Compound & Symmetry & System & Method & Mean distance from O to 2 O neighbours (for the defect's O) [Å] & Mean distance from Al to 3 O neighbours (for the defect's Al) [Å] & Net spin moment [μB] \\
\hline
IGZO & P2/m & pair made of an aluminum dopant on a gallium site and an oxygen self-interstitial (Al$_{Ga}$–O$_{i}$), row-type Ga/Zn arrangement, net charge: +2, defect symmetry: C1 & r2SCAN & 1.460 & 1.789 & 0 \\